Simulation summary

When Ce6WO12 (space group R-3, rhombohedral) is calculated with r2SCAN+U, the average atomic basin volume of cerium from Bader analysis is 17.5 Å3, the average atomic basin volume of tungsten from Bader analysis is 10.5 Å3 and the average atomic basin volume of oxygen from Bader analysis is 14.5 Å3.
When UCo3B2 (space group P6/mmm, hexagonal) is calculated with r2SCAN, the average atomic basin volume of uranium from Bader analysis is 17.2 Å3, the average atomic basin volume of cobalt from Bader analysis is 10.2 Å3 and the average atomic basin volume of boron from Bader analysis is 8.0 Å3.
We ran r2SCAN on SrAgTeF (space group P4/nmm, tetragonal) and found that its average atomic basin volume of silver from Bader analysis is 20.8 Å3, its average atomic basin volume of strontium from Bader analysis is 18.2 Å3, its average atomic basin volume of tellurium from Bader analysis is 37.3 Å3 and its average atomic basin volume of fluorine from Bader analysis is 14.7 Å3.
We ran r2SCAN+rVV10 on Tl3As2Br9 (space group Cm, monoclinic) and found that its average atomic basin volume of thallium from Bader analysis is 33.0 Å3, its average atomic basin volume of arsenic from Bader analysis is 15.4 Å3 and its average atomic basin volume of bromine from Bader analysis is 33.9 Å3.
When Y2CuAu (space group Amm2, orthorhombic) is calculated with r2SCAN, the average atomic basin volume of yttrium from Bader analysis is 17.0 Å3, the average atomic basin volume of copper from Bader analysis is 25.4 Å3 and the average atomic basin volume of gold from Bader analysis is 31.8 Å3.
We ran r2SCAN on LaNiP2 (space group I-4m2, tetragonal) and found that its average atomic basin volume of lanthanum from Bader analysis is 19.7 Å3, its average atomic basin volume of nickel from Bader analysis is 12.8 Å3 and its average atomic basin volume of phosphorus from Bader analysis is 20.6 Å3.
We ran r2SCAN+U on RbSn2MoF8 (space group P-1) and found that its average atomic basin volume of rubidium from Bader analysis is 26.7 Å3, its average atomic basin volume of tin from Bader analysis is 24.4 Å3, its average atomic basin volume of molybdenum from Bader analysis is 13.5 Å3 and its average atomic basin volume of fluorine from Bader analysis is 15.2 Å3.
When EuBiO2F (space group P2_1/m, monoclinic) is calculated with r2SCAN, the average atomic basin volume of europium from Bader analysis is 17.7 Å3, the average atomic basin volume of bismuth from Bader analysis is 27.1 Å3, the average atomic basin volume of oxygen from Bader analysis is 15.5 Å3 and the average atomic basin volume of fluorine from Bader analysis is 17.0 Å3.
We ran r2SCAN+rVV10 on Cd3PI2Br (space group Pm, monoclinic) and found that its average atomic basin volume of cadmium from Bader analysis is 23.2 Å3, its average atomic basin volume of phosphorus from Bader analysis is 30.2 Å3, its average atomic basin volume of iodine from Bader analysis is 49.0 Å3 and its average atomic basin volume of bromine from Bader analysis is 39.9 Å3.
When TaCoB (space group P2_1/m, monoclinic) is calculated with r2SCAN, the average atomic basin volume of tantalum from Bader analysis is 12.0 Å3, the average atomic basin volume of cobalt from Bader analysis is 10.7 Å3 and the average atomic basin volume of boron from Bader analysis is 9.8 Å3.
We ran r2SCAN on Y3Ga11 (space group Immm, orthorhombic) and found that its average atomic basin volume of yttrium from Bader analysis is 16.6 Å3 and its average atomic basin volume of gallium from Bader analysis is 19.5 Å3.
We ran r2SCAN on SrPdIn5 (space group P4/mmm, tetragonal) and found that its average atomic basin volume of strontium from Bader analysis is 18.6 Å3, its average atomic basin volume of palladium from Bader analysis is 22.4 Å3 and its average atomic basin volume of indium from Bader analysis is 26.8 Å3.